First-principles data

BaSrPtAu [P3m1] was studied in r2SCAN meta-GGA, where its Vzz(Pt) equals -38.9 ×10²¹ V/m², its EFG asymmetry parameter η at the Pt site equals 0.00, its Vzz(Au) equals -48.5 ×10²¹ V/m² and its EFG asymmetry parameter η at the Au site equals 0.00.

N on Se's site in Cu2CdGeSe2S2 [Fmm2] was studied in DD-RSH-CAM, where its (-/0) charge transition level above the VBM equals 0.96 eV and its (-/0) charge transition level below the CBM equals 0.64 eV.